DFT results

## hydroxylated (101) face of α-cristobalite SiO$_{2}$ with 4.9 OH nm⁻² present as single silanols, band of the bend of OH bonded to Ga and Si (one mode per cell) at the reacting site after the step Ga-O-H* + HfCl4 → Ga-O-HfCl3* + HCl (earlier: GaMe3 binds at O-H and loses Me as CH4, then H2O replaces the grafted group's Me with OH, releasing CH4 (twice)), 1.6 nm² cell
PBEsol results
remark: such values missed their lab check in r2SCAN+rVV10; another conformer than in r2SCAN+rVV10; the product may have lower forms
harmonic normal-mode frequency: 985 cm-1